Relaxed structures from a DFT study of these cases:
- the reaction Ge(HCOO)2* + HCOOH(g) → Ge(HCOO)3* + H* (on O) at a top Ge atom (originally bonded to 5 O) on bare rutile GeO2(110)
- a top Ge atom (originally bonded to 5 O) carrying 2 HCOO (the surface has 2 H on its O atoms) on bare rutile GeO2(110)
- a top Ge atom (originally bonded to 5 O) carrying 3 HCOO (the surface has 3 H on its O atoms) on bare rutile GeO2(110)

They can include metastable forms and reference structures, such as a clean host or a free molecule. Learned potentials proposed many of the starting structures, and made any amorphous part.

A slab (C3Ge64H6O134), relaxed in r2SCAN+rVV10 with the first 96 atoms held:
207
Lattice="13.0533 0 0 -5.9274 10.9367 0 0 0 32.5" pbc="T T F"
O 6.525 0 6
O 9.047 1.367 6
O 11.57 2.734 6
O 1.039 4.101 6
O 3.561 5.469 6
O 6.084 6.836 6
O 8.606 8.203 6
O -1.925 9.57 6
Ge 7.786 0.684 7.066
Ge 10.309 2.051 7.066
Ge -0.222 3.418 7.066
Ge 2.3 4.785 7.066
Ge 4.822 6.152 7.066
Ge 7.345 7.519 7.066
Ge -3.186 8.886 7.066
Ge -0.664 10.253 7.066
O 11.24 0.332 7.162
O 4.332 1.034 7.163
O 0.709 1.699 7.162
O 6.855 2.402 7.163
O 3.231 3.066 7.162
O 9.377 3.769 7.163
O 5.753 4.434 7.162
O -1.154 5.136 7.163
O 8.276 5.801 7.162
O 1.369 6.503 7.163
O -2.255 7.168 7.162
O 3.891 7.87 7.163
O 0.267 8.535 7.162
O 6.414 9.237 7.163
O 2.79 9.902 7.162
O -4.117 10.604 7.163
Ge 13.052 0 7.459
Ge 2.521 1.367 7.459
Ge 5.043 2.734 7.459
Ge 7.566 4.101 7.459
Ge 10.088 5.468 7.459
Ge -0.443 6.835 7.459
Ge 2.079 8.203 7.459
Ge 4.602 9.57 7.459
O 6.525 0 8.44
O 9.047 1.367 8.44
O 11.569 2.734 8.44
O 1.038 4.101 8.44
O 3.561 5.468 8.44
O 6.083 6.835 8.44
O 8.606 8.202 8.44
O -1.925 9.569 8.44
O 13.051 0 9.256
O 2.52 1.367 9.256
O 5.043 2.734 9.256
O 7.565 4.101 9.256
O 10.087 5.468 9.256
O -0.444 6.836 9.256
O 2.079 8.203 9.256
O 4.601 9.57 9.256
Ge 6.524 0 10.282
Ge 9.046 1.367 10.282
Ge 11.569 2.734 10.282
Ge 1.038 4.101 10.282
Ge 3.56 5.468 10.282
Ge 6.083 6.835 10.282
Ge 8.605 8.202 10.282
Ge -1.926 9.569 10.282
O 4.682 0.388 10.39
O 10.889 0.978 10.391
O 7.204 1.756 10.39
O 0.358 2.345 10.391
O 9.727 3.123 10.39
O 2.88 3.713 10.391
O -0.804 4.49 10.39
O 5.403 5.08 10.391
O 1.718 5.857 10.39
O 7.925 6.447 10.391
O 4.241 7.224 10.39
O -2.606 7.814 10.391
O 6.763 8.591 10.39
O -0.083 9.181 10.391
O -3.768 9.958 10.39
O 2.439 10.548 10.391
Ge 1.259 0.683 10.512
Ge 3.781 2.051 10.512
Ge 6.304 3.418 10.512
Ge 8.826 4.785 10.512
Ge -1.705 6.152 10.512
Ge 0.818 7.519 10.512
Ge 3.34 8.886 10.512
Ge 5.862 10.253 10.512
O 13.051 0 11.677
O 2.52 1.367 11.677
O 5.043 2.734 11.677
O 7.565 4.101 11.677
O 10.087 5.468 11.677
O -0.444 6.835 11.677
O 2.079 8.202 11.677
O 4.601 9.569 11.677
O 9.045 1.367 12.246
O -1.478 2.733 12.243
O 0.592 10.933 12.243
O 1.068 4.103 12.253
O 3.58 5.466 12.276
O 6.087 6.826 12.279
O 8.597 8.192 12.268
O -1.947 9.556 12.252
Ge 7.784 0.673 13.405
Ge 10.315 2.051 13.408
Ge -0.205 3.424 13.399
Ge -0.678 10.234 13.397
O 11.204 0.392 13.529
O 4.359 0.971 13.519
O 0.677 1.754 13.522
O 6.883 2.334 13.537
O 9.414 3.701 13.52
Ge 2.328 4.807 13.463
O -1.108 5.079 13.51
Ge 4.827 6.144 13.486
O 1.398 6.455 13.531
O -2.282 7.215 13.549
Ge 7.355 7.518 13.479
O 3.925 7.831 13.549
O 0.237 8.587 13.526
Ge -3.22 8.871 13.466
O 6.424 9.193 13.544
O 2.757 9.959 13.524
O -4.096 10.556 13.522
Ge 2.514 1.362 13.609
Ge 5.041 2.715 13.617
O 3.216 3.114 13.561
Ge 7.579 4.09 13.615
O 5.734 4.456 13.587
Ge -2.95 5.463 13.632
O 8.261 5.831 13.563
Ge -0.442 6.834 13.644
Ge 2.082 8.197 13.61
Ge 4.6 9.57 13.627
Ge 7.123 10.932 13.613
O 9.041 1.364 14.664
O -1.478 2.732 14.664
O 1.041 4.095 14.661
O 3.561 5.501 14.733
O 6.083 6.86 14.692
O 8.579 8.233 14.726
O -1.922 9.578 14.66
O 0.594 10.929 14.661
O 13.043 0.015 15.457
O 2.5 1.342 15.455
O 5.043 2.61 15.501
O 7.618 4.036 15.478
O -2.867 5.401 15.462
H 6.421 6.403 15.503
O -0.428 6.83 15.492
O 2.061 8.217 15.452
O 4.555 9.635 15.492
Ge 9.03 1.4 16.452
Ge -1.474 2.746 16.46
Ge 1.068 4.101 16.455
Ge -1.96 9.546 16.454
Ge 0.577 10.925 16.451
O 7.965 6.445 16.581
Ge 3.699 2.003 16.744
O 0.337 2.386 16.733
Ge 6.274 3.471 16.663
O 2.852 3.715 16.74
O 5.354 4.983 16.662
Ge 3.663 5.488 16.654
O 1.761 5.792 16.705
O -2.608 7.862 16.735
Ge 8.532 8.117 16.678
Ge 3.273 8.862 16.729
O -0.129 9.239 16.748
O -3.751 9.908 16.691
Ge 5.9 10.292 16.733
O 4.694 0.336 16.773
O 10.843 1.022 16.775
O 7.192 1.71 16.755
O 9.764 3.074 16.756
O -0.745 4.428 16.786
Ge 8.869 4.911 16.753
Ge 0.809 7.479 16.843
O 2.41 10.625 16.786
Ge 1.262 0.654 16.852
Ge -1.687 6.17 16.875
O 4.29 7.239 16.858
O 6.705 8.566 16.857
O 13.019 0.042 17.909
O 2.525 1.348 17.92
O 7.625 3.981 17.86
O -2.941 5.443 17.928
O 2.042 8.24 17.892
O 4.634 9.476 17.917
O 5.05 2.653 17.966
O -0.421 6.823 17.953
Ge 5.533 7.854 18.197
H 4.683 3.302 18.585
O 3.466 5.466 18.698
O 6.381 6.293 18.698
O -4.414 8.342 18.675
H 7.411 4.293 18.805
C 3.465 6.412 19.528
C 7.844 8.814 19.52
O 4.208 7.436 19.559
O 6.578 8.729 19.564
C 6.54 5.911 19.931
O 7.013 4.812 20.189
H 2.77 6.328 20.371
H -4.761 9.333 20.376
H 6.239 6.599 20.731

A slab (C3Ge64H6O134), relaxed in r2SCAN+rVV10 with the first 96 atoms held:
207
Lattice="13.0533 0 0 -5.9274 10.9367 0 0 0 32.5" pbc="T T F"
O 6.525 0 6
O 9.047 1.367 6
O 11.57 2.734 6
O 1.039 4.101 6
O 3.561 5.469 6
O 6.084 6.836 6
O 8.606 8.203 6
O -1.925 9.57 6
Ge 7.786 0.684 7.066
Ge 10.309 2.051 7.066
Ge -0.222 3.418 7.066
Ge 2.3 4.785 7.066
Ge 4.822 6.152 7.066
Ge 7.345 7.519 7.066
Ge -3.186 8.886 7.066
Ge -0.664 10.253 7.066
O 11.24 0.332 7.162
O 4.332 1.034 7.163
O 0.709 1.699 7.162
O 6.855 2.402 7.163
O 3.231 3.066 7.162
O 9.377 3.769 7.163
O 5.753 4.434 7.162
O -1.154 5.136 7.163
O 8.276 5.801 7.162
O 1.369 6.503 7.163
O -2.255 7.168 7.162
O 3.891 7.87 7.163
O 0.267 8.535 7.162
O 6.414 9.237 7.163
O 2.79 9.902 7.162
O -4.117 10.604 7.163
Ge 13.052 0 7.459
Ge 2.521 1.367 7.459
Ge 5.043 2.734 7.459
Ge 7.566 4.101 7.459
Ge 10.088 5.468 7.459
Ge -0.443 6.835 7.459
Ge 2.079 8.203 7.459
Ge 4.602 9.57 7.459
O 6.525 0 8.44
O 9.047 1.367 8.44
O 11.569 2.734 8.44
O 1.038 4.101 8.44
O 3.561 5.468 8.44
O 6.083 6.835 8.44
O 8.606 8.202 8.44
O -1.925 9.569 8.44
O 13.051 0 9.256
O 2.52 1.367 9.256
O 5.043 2.734 9.256
O 7.565 4.101 9.256
O 10.087 5.468 9.256
O -0.444 6.836 9.256
O 2.079 8.203 9.256
O 4.601 9.57 9.256
Ge 6.524 0 10.282
Ge 9.046 1.367 10.282
Ge 11.569 2.734 10.282
Ge 1.038 4.101 10.282
Ge 3.56 5.468 10.282
Ge 6.083 6.835 10.282
Ge 8.605 8.202 10.282
Ge -1.926 9.569 10.282
O 4.682 0.388 10.39
O 10.889 0.978 10.391
O 7.204 1.756 10.39
O 0.358 2.345 10.391
O 9.727 3.123 10.39
O 2.88 3.713 10.391
O -0.804 4.49 10.39
O 5.403 5.08 10.391
O 1.718 5.857 10.39
O 7.925 6.447 10.391
O 4.241 7.224 10.39
O -2.606 7.814 10.391
O 6.763 8.591 10.39
O -0.083 9.181 10.391
O -3.768 9.958 10.39
O 2.439 10.548 10.391
Ge 1.259 0.683 10.512
Ge 3.781 2.051 10.512
Ge 6.304 3.418 10.512
Ge 8.826 4.785 10.512
Ge -1.705 6.152 10.512
Ge 0.818 7.519 10.512
Ge 3.34 8.886 10.512
Ge 5.862 10.253 10.512
O 13.051 0 11.677
O 2.52 1.367 11.677
O 5.043 2.734 11.677
O 7.565 4.101 11.677
O 10.087 5.468 11.677
O -0.444 6.835 11.677
O 2.079 8.202 11.677
O 4.601 9.569 11.677
O 9.046 1.365 12.247
O -1.476 2.731 12.245
O 0.593 10.931 12.246
O 1.068 4.102 12.252
O 3.578 5.466 12.273
O 6.087 6.826 12.279
O 8.598 8.193 12.27
O -1.946 9.556 12.254
Ge 7.784 0.674 13.407
Ge 10.315 2.05 13.409
Ge -0.205 3.423 13.4
Ge -0.678 10.235 13.4
O 11.205 0.392 13.532
O 4.358 0.971 13.519
O 0.676 1.752 13.527
O 6.882 2.332 13.532
O 9.416 3.7 13.511
Ge 2.327 4.806 13.462
O -1.107 5.079 13.507
Ge 4.825 6.143 13.483
O 1.397 6.456 13.531
O -2.282 7.215 13.546
Ge 7.356 7.516 13.48
O 3.925 7.832 13.549
O 0.239 8.589 13.529
Ge -3.219 8.871 13.468
O 6.425 9.191 13.546
O 2.758 9.961 13.526
O -4.096 10.556 13.526
Ge 2.514 1.362 13.616
Ge 5.039 2.714 13.616
O 3.215 3.113 13.561
Ge 7.579 4.087 13.606
O 5.734 4.454 13.583
Ge -2.949 5.463 13.623
O 8.261 5.831 13.559
Ge -0.442 6.835 13.642
Ge 2.083 8.197 13.61
Ge 4.6 9.571 13.628
Ge 7.124 10.93 13.617
O 6.523 0 14.669
O 9.042 1.367 14.667
O 11.569 2.735 14.67
O 1.04 4.09 14.658
O 3.56 5.5 14.728
O 6.081 6.858 14.69
O 8.581 8.227 14.731
O -1.921 9.579 14.663
O -2.865 5.402 15.45
O 13.044 0.008 15.463
O 2.504 1.343 15.464
O 5.044 2.603 15.5
O 7.625 4.029 15.461
H 6.4 6.392 15.5
O -0.431 6.835 15.489
O 2.066 8.221 15.453
O 4.558 9.637 15.497
Ge 9.036 1.396 16.454
Ge -1.476 2.748 16.466
Ge 1.067 4.101 16.452
Ge -1.955 9.55 16.457
Ge 0.579 10.935 16.46
Ge 6.273 3.466 16.644
O 5.354 4.986 16.64
O 7.964 6.44 16.606
O 0.336 2.386 16.736
O 2.85 3.719 16.737
Ge 8.888 4.906 16.728
Ge 3.659 5.487 16.657
O 1.754 5.796 16.672
O -2.601 7.862 16.733
Ge 8.54 8.113 16.684
Ge 3.285 8.859 16.734
O -0.123 9.243 16.749
O -3.746 9.907 16.701
Ge 5.906 10.282 16.744
O 4.698 0.341 16.782
O 10.845 1.027 16.782
O 7.212 1.731 16.771
Ge 3.699 2.015 16.766
O 9.748 3.078 16.777
O -0.745 4.43 16.783
Ge 0.816 7.483 16.836
O 2.411 10.629 16.793
Ge 1.265 0.653 16.858
Ge -1.677 6.177 16.876
O 4.302 7.236 16.85
O 6.713 8.552 16.869
O 13.022 0.036 17.915
O 2.523 1.35 17.931
O 5.075 2.653 17.946
O 7.56 4.119 17.883
O -2.931 5.443 17.915
O 2.05 8.237 17.89
O 4.649 9.464 17.921
O -0.41 6.827 17.952
Ge 5.546 7.82 18.204
H 7.108 4.917 18.27
H 4.853 3.237 18.692
O 3.388 5.504 18.662
O -4.399 8.318 18.679
O 6.335 6.223 18.808
C 3.395 6.452 19.485
O 4.187 7.442 19.541
C 7.856 8.744 19.543
O 6.588 8.673 19.574
C 6.114 5.785 20.059
O 5.849 4.631 20.279
H 2.67 6.401 20.304
H -4.754 9.217 20.426
H 6.222 6.542 20.847

A slab (C3Ge64H6O134), relaxed in r2SCAN+rVV10 with the first 96 atoms held:
207
Lattice="13.0533 0 0 -5.9274 10.9367 0 0 0 32.5" pbc="T T F"
O 6.525 0 6
O 9.047 1.367 6
O 11.57 2.734 6
O 1.039 4.101 6
O 3.561 5.469 6
O 6.084 6.836 6
O 8.606 8.203 6
O -1.925 9.57 6
Ge 7.786 0.684 7.066
Ge 10.309 2.051 7.066
Ge -0.222 3.418 7.066
Ge 2.3 4.785 7.066
Ge 4.822 6.152 7.066
Ge 7.345 7.519 7.066
Ge -3.186 8.886 7.066
Ge -0.664 10.253 7.066
O 11.24 0.332 7.162
O 4.332 1.034 7.163
O 0.709 1.699 7.162
O 6.855 2.402 7.163
O 3.231 3.066 7.162
O 9.377 3.769 7.163
O 5.753 4.434 7.162
O -1.154 5.136 7.163
O 8.276 5.801 7.162
O 1.369 6.503 7.163
O -2.255 7.168 7.162
O 3.891 7.87 7.163
O 0.267 8.535 7.162
O 6.414 9.237 7.163
O 2.79 9.902 7.162
O -4.117 10.604 7.163
Ge 13.052 0 7.459
Ge 2.521 1.367 7.459
Ge 5.043 2.734 7.459
Ge 7.566 4.101 7.459
Ge 10.088 5.468 7.459
Ge -0.443 6.835 7.459
Ge 2.079 8.203 7.459
Ge 4.602 9.57 7.459
O 6.525 0 8.44
O 9.047 1.367 8.44
O 11.569 2.734 8.44
O 1.038 4.101 8.44
O 3.561 5.468 8.44
O 6.083 6.835 8.44
O 8.606 8.202 8.44
O -1.925 9.569 8.44
O 13.051 0 9.256
O 2.52 1.367 9.256
O 5.043 2.734 9.256
O 7.565 4.101 9.256
O 10.087 5.468 9.256
O -0.444 6.836 9.256
O 2.079 8.203 9.256
O 4.601 9.57 9.256
Ge 6.524 0 10.282
Ge 9.046 1.367 10.282
Ge 11.569 2.734 10.282
Ge 1.038 4.101 10.282
Ge 3.56 5.468 10.282
Ge 6.083 6.835 10.282
Ge 8.605 8.202 10.282
Ge -1.926 9.569 10.282
O 4.682 0.388 10.39
O 10.889 0.978 10.391
O 7.204 1.756 10.39
O 0.358 2.345 10.391
O 9.727 3.123 10.39
O 2.88 3.713 10.391
O -0.804 4.49 10.39
O 5.403 5.08 10.391
O 1.718 5.857 10.39
O 7.925 6.447 10.391
O 4.241 7.224 10.39
O -2.606 7.814 10.391
O 6.763 8.591 10.39
O -0.083 9.181 10.391
O -3.768 9.958 10.39
O 2.439 10.548 10.391
Ge 1.259 0.683 10.512
Ge 3.781 2.051 10.512
Ge 6.304 3.418 10.512
Ge 8.826 4.785 10.512
Ge -1.705 6.152 10.512
Ge 0.818 7.519 10.512
Ge 3.34 8.886 10.512
Ge 5.862 10.253 10.512
O 13.051 0 11.677
O 2.52 1.367 11.677
O 5.043 2.734 11.677
O 7.565 4.101 11.677
O 10.087 5.468 11.677
O -0.444 6.835 11.677
O 2.079 8.202 11.677
O 4.601 9.569 11.677
O 9.045 1.364 12.248
O -1.473 2.736 12.247
O 6.084 6.824 12.229
O 0.589 10.929 12.247
O 1.076 4.108 12.258
O 3.6 5.479 12.301
O 8.582 8.186 12.286
O -1.951 9.552 12.255
Ge 7.782 0.672 13.406
Ge 10.316 2.05 13.405
Ge -0.198 3.43 13.4
Ge -0.683 10.232 13.397
O 11.198 0.401 13.537
O 4.357 0.969 13.521
O 0.675 1.757 13.529
O 6.887 2.325 13.537
O 9.417 3.69 13.516
Ge 2.349 4.817 13.466
O -1.109 5.08 13.512
Ge 4.878 6.169 13.537
O 1.397 6.458 13.542
Ge 7.304 7.504 13.488
O 0.236 8.588 13.536
Ge -3.234 8.864 13.465
O 6.418 9.213 13.545
O 2.752 9.966 13.533
O -4.099 10.558 13.529
Ge 2.513 1.364 13.61
Ge 5.042 2.713 13.607
O 3.217 3.112 13.567
Ge 7.575 4.094 13.597
O 5.739 4.435 13.586
Ge -2.952 5.459 13.608
O 8.278 5.819 13.555
Ge -0.442 6.836 13.643
O -2.285 7.212 13.556
O 3.918 7.843 13.56
Ge 2.085 8.197 13.613
Ge 4.598 9.57 13.629
Ge 7.119 10.935 13.611
O 9.038 1.368 14.674
O -1.485 2.739 14.674
O 1.042 4.102 14.667
O 6.136 6.814 14.676
O 8.572 8.234 14.745
O -1.927 9.577 14.66
O 0.59 10.934 14.673
O 3.571 5.499 14.759
O -2.879 5.388 15.448
O 13.039 0.015 15.463
O 2.495 1.346 15.459
O 5.039 2.603 15.5
O 7.625 4.018 15.47
O -0.44 6.826 15.497
O 2.059 8.213 15.463
O 4.549 9.642 15.504
H 7.143 6.415 15.932
Ge -1.953 9.55 16.448
Ge 9.031 1.371 16.453
Ge -1.469 2.738 16.463
Ge 1.063 4.112 16.458
O 7.946 6.43 16.549
Ge 0.572 10.927 16.46
Ge 6.257 3.445 16.647
O 0.334 2.395 16.741
O 2.847 3.716 16.743
Ge 8.902 4.806 16.699
O 5.356 4.961 16.739
Ge 3.672 5.483 16.661
O 1.751 5.793 16.73
O -2.636 7.865 16.713
Ge 8.533 8.198 16.66
Ge 3.281 8.839 16.742
O -3.739 9.935 16.701
Ge 5.897 10.273 16.738
O 4.693 0.338 16.779
O 10.84 1.028 16.788
O 7.203 1.729 16.792
Ge 3.687 2.005 16.752
O 9.743 3.061 16.795
O -0.768 4.427 16.802
O -0.135 9.237 16.755
O 2.4 10.622 16.802
Ge 1.25 0.672 16.851
Ge -1.704 6.178 16.865
O 4.301 7.225 16.879
Ge 0.804 7.475 16.853
O 6.711 8.545 16.857
O 13.016 0.036 17.905
O 2.512 1.354 17.926
O 7.543 4.135 17.889
O 10.045 5.483 17.892
O 2.035 8.239 17.901
O 4.643 9.458 17.923
O 5.037 2.632 17.973
O -0.451 6.833 17.953
H 7.096 4.979 18.208
Ge 5.532 7.817 18.246
H 4.664 3.308 18.56
O -4.409 8.289 18.636
O 3.479 5.441 18.715
O 6.452 6.263 18.849
O 6.6 8.758 19.524
C 7.86 8.8 19.482
C 3.497 6.379 19.554
O 4.202 7.428 19.552
H 7.349 5.086 20.198
C 6.695 5.974 20.151
H -4.725 9.312 20.329
H 2.846 6.275 20.429
O 6.294 6.544 21.12
